Computed values

compound	space group	case	method	remark	result
CdInTeSe	P4/mmm	+4.5% uniaxial strain along [110]	r²SCAN	-	average DOS within approximately ±0.2 eV of the Fermi level 0.229 states/eV per atom; mean carrier speed at the Fermi energy 10.70 10⁵ m/s
orthorhombic TiV	Cmmm	-	GGA-PBE	without LO-TO splitting	highest optical phonon frequency at Γ 194 1/cm
hexagonal BaFe2S4	P6322	-1% [11-20] uniaxial strain	PET-OMat-S (machine-learned potential)	-	strain energy per atom 0.132 meV/atom; axial stress under uniaxial loading (tensile positive) -0.170 GPa
monoclinic AlB5N5P	Cm	shear strain of +2.25% between the [100] and [010] directions	PBE+D3(BJ)	-	strain energy per atom 3.012 meV/atom; shear stress 3.598 GPa
LiBiCr4O8	Imm2	-	GGA-PBE	-	net magnetization 0.00 Bohr magnetons per atom
BiSbSTe2	-	sheet	GGA-PBE	-	frequency of the lowest Γ-point optical mode (negative values denote imaginary frequencies) 41.51 1/cm
trigonal Hg6S5Se	P3m1	-	Stillinger-Weber (force field)	-	frequency of the lowest Γ-point optical mode (negative values denote imaginary frequencies) 25.42 1/cm
monoclinic GeSiN2O	Cm	+0.5% [100] uniaxial strain	GGA-PBEsol	-	average electron effective mass 0.45 m_e
cubic BiSi3	Im-3m	-1% isotropic strain within the (001) plane	r²SCAN	-	average DOS within approximately ±0.2 eV of the Fermi level 0.518 states/eV per atom; strain energy per atom 2.395 meV/atom; mean in-plane normal stress in the tension-positive convention -2.071 GPa
orthorhombic ZrNBr	Pmmn	-	PBE+D3(BJ)	-	m_h* (harmonic average over directions) 0.702 m_e
monoclinic ZnAl2SiN4	Pm	-	PET-OMat-S (machine-learned potential)	-	mean atomic volume 10.6 Å³ per atom
ZnMnTe2	Pmmm	+0.75% biaxial strain in the (010) plane	revTPSS	-	net magnetization 0.00 Bohr magnetons per atom
hexagonal MoSeTe	P-6m2	+2% isotropic strain within the (0001) plane	PBE+D3(BJ)	-	strain energy per atom 9.585 meV/atom; mean in-plane normal stress in the tension-positive convention 3.506 GPa
orthorhombic Y3GaO6	Cmc21	-0.5% [001] uniaxial strain	MACE-MPA-0+D3(BJ) (machine-learned potential)	-	mean atomic volume 13.4 Å³ per atom
orthorhombic InAlPAs	Pmm2	-	WC	-	mean atomic volume 24.0 Å³ per atom
rhombohedral YLuO3	R-3c	-	GGA-PBEsol	doubtful	m_h* (harmonic average over directions) 0.756 m_e